monoclinic HfO2 in P21/c, C on O's site, on the O site with 4 Hf neighbours at a mean 2.20 Å, net spin 0 μB at charge 0 and 1 μB at charge -1 by DD-r²SCAN (remark: one charge is never the lowest (negative U)) -> acceptor ionization energy (0/-) 3.14 eV, (0/-) defect level below the bottom of the conduction band 3.44 eV